Simulation summary

DFT (LDA) gives the (110) facet of body-centered cubic Ta (16.3 Å slab) (remark: doubtful: it includes the strain energy of another functional's geometry) a surface energy of 2.68 J/m². Experiment gives Ta (Im-3m) a mean surface energy of 2.5 J/m² (solid-vapor, at the melting point).
PBE+U predicts that the (100) facet of ordered SrZr$_{0.5}$Ti$_{0.5}$O$_{3}$ (I4/m) (5.6 Å slab) (remark: doubtful: it includes the strain energy of another functional's geometry) has a surface energy of 0.88 J/m².
MACE-MPA-0 (machine-learned potential) predicts that the (0001) surface of corundum-type In2O3 (R-3c) (7.2 Å film) has a surface energy of 1.07 J/m².
DFT (LDA) predicts that the (110) facet of AlN$_{3}$Sc$_{2}$ (I4/mmm) (11.0 Å slab) (remark: doubtful: it includes the strain energy of another functional's geometry) has a surface energy of 1.36 J/m².
DFT-PBEsol predicts that the (010) facet of ordered Zr$_{0.5}$Hf$_{0.5}$O$_{2}$ (P2$_{1}$/m) (5.2 Å slab) has a surface energy of 1.84 J/m².
PW91 gives the (10-10) facet of w-BN (6.6 Å slab) (remark: doubtful: it includes the strain energy of another functional's geometry) a surface energy of 0.30 J/m².
DFT-PBE gives the (010) facet of Ge$_{3}$Pd$_{2}$Pt$_{4}$ (Amm2) (17.4 Å slab) (remark: doubtful: it includes the strain energy of another functional's geometry) a surface energy of 1.18 J/m².
DFT-r2SCAN gives the (100) facet of Pd$_{2}$Si$_{2}$Th (I4/mmm) (8.4 Å slab) a surface energy of 1.75 J/m².
PET-OMat-S (machine-learned potential) predicts that the (11-20) surface of wurtzite CuCl (P63mc) (5.6 Å film) has a surface energy of -0.04 J/m².
SevenNet-l3i5 (machine-learned potential) gives the (100) facet of bronze-phase O$_{2}$Ti (17.5 Å slab) (remark: doubtful: a label or description may not fit the structure that was computed) a surface energy of 1.27 J/m². In the lab, O2Ti (rutile, P42/mnm) shows a mean surface energy of 2.2 J/m² (surface enthalpy).
DFT-PBEsol predicts that the (001) facet of Fe$_{2}$MnNi$_{3}$ (P2/m) (12.2 Å slab) has a surface energy of 2.51 J/m².
DFT-PBE gives the (001) facet of Pb$_{3}$SSe$_{2}$ (Immm) (13.0 Å slab) a surface energy of 0.27 J/m².
DFT-PBEsol predicts that the (11-20) surface of Al3InAsSb3 (R3m) (17.3 Å film) has a surface energy of 0.88 J/m².
DFT-PBEsol predicts that the (110) facet of CNTi$_{2}$ (P4/mmm) (6.4 Å slab) has a surface energy of 1.65 J/m².
DFT-PBE predicts that the (110) facet of CoNiSi$_{2}$ (Pmm2) (4.4 Å slab) has a surface energy of 1.26 J/m².
PET-OMAD-S (machine-learned potential) predicts that the (001) facet of AgCuSn (I4/mmm) (13.3 Å slab) has a surface energy of 0.72 J/m².
rigid-ion Morse (force field) gives the (100) facet of ordered Si$_{0.5}$Ge$_{0.5}$O$_{2}$ (Cmmm) (6.1 Å slab) a surface energy of 1.80 J/m².
DFT-PBEsol gives the (11-20) facet of CuPt-ordered GaAs$_{0.5}$Sb$_{0.5}$ (4.2 Å slab) a surface energy of 0.47 J/m².
DFT-PBE predicts that the (11-20) facet of ordered Hf$_{0.5}$Zr$_{0.5}$N (P-6m2) (4.7 Å slab) (remark: doubtful: it includes the strain energy of another functional's geometry) has a surface energy of 2.71 J/m².
DFT-r2SCAN predicts that the (10-10) facet of NiAs-type CuSn (10.7 Å slab) has a surface energy of 0.88 J/m².
revPBE predicts that the (110) facet of Si$_{4}$TiV (F222) (8.1 Å slab) (remark: doubtful: it includes the strain energy of another functional's geometry) has a surface energy of 2.17 J/m².
DFT-PBEsol predicts that the (11-20) facet of CGeSi$_{2}$ (P6$_{3}$mc) (8.6 Å slab) has a surface energy of 0.38 J/m².
DFT-PBEsol gives the (111) facet of Ru$_{3}$Ta (Pm-3m) (6.7 Å slab) a surface energy of 2.70 J/m².
optB88-vdW gives the (001) facet of AuGa (Pnma) (12.9 Å slab) (remark: doubtful: it includes the strain energy of another functional's geometry) a surface energy of 1.03 J/m².